Q: What does RPBE give for NiAs-type ScTe(10-10)?
A: The adsorption energy of CH3 calculated with the RPBE functional is 0.44 eV.